Calculated properties

Ti-doped antipolar orthorhombic Pbca HfO2 with 6.25% of the cation sites occupied by Ti (epitaxial constraint: polar phase (001), biaxial strain -1%, orientation of lowest energy for this phase, 1 SQS, Hf30Ti2O64) was studied in r²SCAN+rVV10, where its volume per cation site equals 32.32 Å^3 and its average biaxial film stress σf (compressive negative) equals -3.0 GPa.
polar orthorhombic (Pca21) ZrO2 with Fe on 6.25% of the cation sites and compensating vacancies on 1.56% of the O sites (stress-free, one quasi-random Zr30Fe2O63 cell, uniform polarization reversal through the tetragonal structure) was studied in r²SCAN+rVV10, where its V/N_cation at the transition state equals 33.86 Å^3 and its theoretical band gap (at the transition state) equals 2.17 eV.
ZrO2 in the tetragonal P42/nmc phase (polar-phase (011) in-plane lattice, ε∥ = +3%, this phase in its lowest-energy epitaxial orientation) was studied in r²SCAN+rVV10 (remark: the tetragonal cell is distorted, and is tetragonal only on average), where its volume per cation site equals 35.01 Å^3 and its average biaxial film stress σf (compressive negative) equals 6.2 GPa.
Within r²SCAN+rVV10, Hf0.5Zr0.5O2 in space group Pca2₁ (No. 29) ((001) layer, +2% biaxial strain, one quasi-random Hf16Zr16O64 structure, lowest polarization-inversion path found with no constraint on the path, 32 formula units) is found to have a V/N_cation at the transition state of 34.69 Å^3 and a theoretical band gap (at the transition state) of 4.68 eV.
Within r²SCAN+rVV10, wurtzite AlN with Si on 6.25% of the cation sites and compensating vacancies on 2.08% of the cation sites ((0001) film at +3% biaxial strain, one quasi-random Al44Si3N48 cell) is found to have a volume per cation site of 21.45 Å^3, a c/a ratio of 1.529, a mean wurtzite u value of 0.3901 and an average biaxial film stress σf (compressive negative) of 12.5 GPa.
Within r²SCAN+rVV10, Pca2₁ HfO2 with 3.12% Sr on cation sites, compensated by vacancies on 1.56% of O sites ((111)-oriented film at +1% epitaxial strain, biaxial, one Hf31SrO63 special quasirandom structure, uniform switching through the t-phase) (remark: the tetragonal structure is distorted) is found to have a V/N_cation at the transition state of 33.52 Å^3 and a theoretical band gap (at the transition state) of 4.63 eV.
Within r²SCAN+rVV10, Pca21-phase Hf0.5Zr0.5O2 doped with 6.25% Ga and 6.25% Sc (cation-site basis) and containing 3.12% compensating O vacancies (O-site basis) (zero stress, single Hf14Zr14Ga2Sc2O62 SQS, homogeneous polarization switching via the tetragonal phase) (remark: a more distorted form of the stress-free polar phase is lower; includes an atom's hop to another site) is found to have a V/N_cation at the transition state of 33.50 Å^3 and a theoretical band gap (at the transition state) of 4.16 eV.
nonpolar orthorhombic Pbcn HfO2 co-doped with 6.25% Y on the cation sublattice and 3.12% F on the anion sublattice (relaxed lattice parameters and positions (zero stress), one Hf30Y2O62F2 SQS, no configurational averaging) was studied in r²SCAN+rVV10, where its volume per cation site equals 36.73 Å^3.
wurtzite AlN with Zn on 12.5% of the cation sites and Zr on 12.5% of the cation sites (stress-free, one quasi-random Al36Zn6Zr6N48 cell, uniform polarization reversal through the layered hexagonal structure) was studied in r²SCAN+rVV10, where its V/N_cation at the transition state equals 21.16 Å^3, its ratio of lattice constants c/a at the transition state equals 1.286 and its theoretical band gap (at the transition state) equals 1.27 eV.
planar-constrained hexagonal h-Ga0.75Sc0.25N with 16.7% of the cations replaced by Y (relaxed lattice parameters and positions (zero stress), one Ga28Sc12Y8N48 SQS, no configurational averaging) was studied in r²SCAN+rVV10, where its volume per cation site equals 25.05 Å^3 and its c/a ratio equals 1.316.
Within r²SCAN+rVV10, Pca21-phase ZrO2 doped with 6.25% Y and 6.25% Sc (cation-site basis) and containing 3.12% compensating O vacancies (O-site basis) (zero external stress, single Zr28Y2Sc2O62 SQS cell, concerted ferroelectric switching by O migration across the cation layers via Pbcm) (remark: a more distorted form of the stress-free polar phase is lower) is found to have a V/N_cation at the transition state of 33.51 Å^3 and a theoretical band gap (at the transition state) of 3.65 eV.
magnesium- and niobium-codoped wurtzite GaN, with 16.7% and 8.33% of cation sites occupied, respectively (zero stress, single Ga36Mg8Nb4N48 SQS, lowest-energy unconstrained switching path found, 48 f.u. reversed) was studied in r²SCAN+rVV10, where its V/N_cation at the transition state equals 24.01 Å^3, its ratio of lattice constants c/a at the transition state equals 1.616 and its theoretical band gap (at the transition state) equals 1.63 eV.
wurtzite GaN with Zn on 18.8% of the cation sites and compensating vacancies on 6.25% of the N sites (stress-free, one quasi-random Ga39Zn9N45 cell, lowest unconstrained path found for polarization reversal in 48 formula units) was studied in r²SCAN+rVV10, where its V/N_cation at the transition state equals 23.82 Å^3, its ratio of lattice constants c/a at the transition state equals 1.645 and its theoretical band gap (at the transition state) equals 0.89 eV.
Within r²SCAN+rVV10, ZrO2 in the tetragonal P42/nmc structure with Gd replacing 12.5% of the cations, charge-balanced by vacancies on 3.12% of the O sites (epitaxial constraint: polar phase (111), biaxial strain +2%, orientation of lowest energy for this phase, 1 SQS, Zr28Gd4O62) (remark: the tetragonal cell is distorted, and is tetragonal only on average) is found to have a volume per cation site of 35.02 Å^3 and an average biaxial film stress σf (compressive negative) of 5.1 GPa.
magnesium- and titanium-codoped wurtzite AlN, with 8.33% and 8.33% of cation sites occupied, respectively (zero stress, one Al40Mg4Ti4N48 SQS supercell, coherent switching path through the planar layered-hexagonal structure) was studied in r²SCAN+rVV10, where its V/N_cation at the transition state equals 20.23 Å^3, its ratio of lattice constants c/a at the transition state equals 1.313 and its theoretical band gap (at the transition state) equals 1.56 eV.
Within r²SCAN+rVV10, ZrO2 in the antipolar Pbca structure, dual-substituted on the cation sublattice with 12.5% Sc and 12.5% Nb (relaxed lattice parameters and positions (zero stress), one Zr24Sc4Nb4O64 SQS, no configurational averaging) is found to have a volume per cation site of 33.05 Å^3.
Within r²SCAN+rVV10, tetragonal (P42/nmc) Hf0.5Zr0.5O2 with Ge on 6.25% of the cation sites and uncompensated vacancies on 1.56% of the O sites (stress-free, one quasi-random Hf15Zr15Ge2O63 cell) (remark: the tetragonal cell is distorted, and is tetragonal only on average) is found to have a volume per cation site of 33.30 Å^3.
Within r²SCAN+rVV10, Pca21-phase HfO2 doped with 6.25% La and 6.25% Gd (cation-site basis) and containing 3.12% compensating O vacancies (O-site basis) (relaxed lattice parameters and positions (zero stress), one Hf28La2Gd2O62 SQS, no configurational averaging) is found to have a volume per cation site of 34.27 Å^3 and an average anion off-centering along the polar direction, relative to the fluorite sites of 0.226 Å.
Within r²SCAN+rVV10, polar orthorhombic (Pca21) HfO2 with Gd on 12.5% of the cation sites and Nb on 12.5% of the cation sites (stress-free, one quasi-random Hf24Gd4Nb4O64 cell, uniform polarization reversal with oxygen crossing the cation planes, through Pbcm) (remark: 4f levels left out) is found to have a V/N_cation at the transition state of 33.12 Å^3 and a theoretical band gap (at the transition state) of 3.44 eV.
Within r²SCAN+rVV10, boron-doped wurtzite AlN (16.7% of cation sites) ((0001) film, equibiaxial strain -3%, one SQS realization, cell contents Al40B8N48) is found to have a volume per cation site of 18.34 Å^3, a c/a ratio of 1.688, a mean wurtzite u value of 0.3760 and an average biaxial film stress σf (compressive negative) of -17.2 GPa.
Within r²SCAN+rVV10, Pca21-phase ZrO2 doped with 6.25% Al and 3.12% Ge (cation-site basis) and containing 1.56% compensating O vacancies (O-site basis) (zero external stress, single Zr29Al2GeO63 SQS cell, concerted ferroelectric switching by O migration across the cation layers via Pbcm) (remark: the polar phase is strongly distorted) is found to have a V/N_cation at the transition state of 32.62 Å^3 and a theoretical band gap (at the transition state) of 3.68 eV.
Pca2₁ ZrO2 with 6.25% Mg on cation sites, compensated by vacancies on 3.12% of O sites (zero stress, single Zr30Mg2O62 SQS, homogeneous polarization switching via the tetragonal phase) was studied in r²SCAN+rVV10, where its V/N_cation at the transition state equals 33.72 Å^3 and its theoretical band gap (at the transition state) equals 4.33 eV.
Within r²SCAN+rVV10, B-doped wurtzite AlN with B on 8.33% of cation sites, filling adjacent (0001) planes one after another (unstrained Al44B4N48 supercell) is found to have a volume per cation site of 20.03 Å^3, a c/a ratio of 1.596 and a mean wurtzite u value of 0.3803.
Within r²SCAN+rVV10, yttrium- and fluorine-doped tetragonal ZrO2 (space group P42/nmc) with Y on 3.12% of the cation sites and F on 1.56% of the anion sites (relaxed lattice parameters and positions (zero stress), one Zr31YO63F SQS, no configurational averaging) is found to have a volume per cation site of 33.75 Å^3.
Within r²SCAN+rVV10, Pca21-phase HfO2 doped with 12.5% Al and 6.25% Ti (cation-site basis) and containing 3.12% compensating O vacancies (O-site basis) (zero external stress, single Hf26Al4Ti2O62 SQS cell, concerted ferroelectric switching by O migration across the cation layers via Pbcm) (remark: the polar phase is strongly distorted) is found to have a V/N_cation at the transition state of 31.59 Å^3 and a theoretical band gap (at the transition state) of 3.22 eV.
Within r²SCAN+rVV10, antipolar orthorhombic (Pbca) HfO2 with Zr on 50% of the cation sites, with the dopants filling adjacent cation planes in turn, normal to the polar phase's a axis (stress-free, Hf16Zr16O64 cell) is found to have a volume per cation site of 33.25 Å^3.
Pca21-phase Hf0.5Zr0.5O2 doped with 6.25% La and 6.25% Ga (cation-site basis) and containing 3.12% compensating O vacancies (O-site basis) (zero stress, single Hf14Zr14La2Ga2O62 SQS, lowest-energy unconstrained switching path found, 32 f.u. reversed) was studied in r²SCAN+rVV10, where its V/N_cation at the transition state equals 34.07 Å^3 and its theoretical band gap (at the transition state) equals 4.05 eV.
polar orthorhombic (Pca21) Hf0.5Zr0.5O2 with Sc on 6.25% of the cation sites and compensating vacancies on 1.56% of the O sites (stress-free, one quasi-random Hf15Zr15Sc2O63 cell, uniform polarization reversal through the tetragonal structure) was studied in r²SCAN+rVV10, where its V/N_cation at the transition state equals 33.44 Å^3 and its theoretical band gap (at the transition state) equals 4.33 eV.
Within r²SCAN+rVV10, yttrium-doped wurtzite Al0.75Sc0.25N (8.33% of cation sites) (biaxially strained (-2%) (0001) film, single Al32Sc12Y4N48 SQS, coherent polarization reversal through the layered hexagonal phase) is found to have a V/N_cation at the transition state of 21.04 Å^3, a ratio of lattice constants c/a at the transition state of 1.458 and a theoretical band gap (at the transition state) of 1.96 eV.
Within r²SCAN+rVV10, polar orthorhombic (Pca21) ZrO2 with Y on 6.25% of the cation sites and compensating vacancies on 1.56% of the O sites (clamped to the polar phase's (001) plane at -2% biaxial strain, in its own lowest orientation, one quasi-random Zr30Y2O63 cell) is found to have a volume per cation site of 34.14 Å^3 and an average biaxial film stress σf (compressive negative) of -1.3 GPa.
Within r²SCAN+rVV10, Pca2₁ ZrO2 with 6.25% Al on cation sites, compensated by vacancies on 1.56% of O sites (Zr30Al2O63 SQS (one configuration), (111) film strained biaxially by 0%, collective polarization reversal with role reversal of polar and spacer layers) is found to have a V/N_cation at the transition state of 33.79 Å^3 and a theoretical band gap (at the transition state) of 4.06 eV.
GaN, layered hexagonal, buckling suppressed by constraint, cation-site dopants Zn (4.17%) and Ta (2.08%) (relaxed lattice parameters and positions (zero stress), one Ga45Zn2TaN48 SQS, no configurational averaging) was studied in r²SCAN+rVV10, where its volume per cation site equals 22.35 Å^3 and its c/a ratio equals 1.426.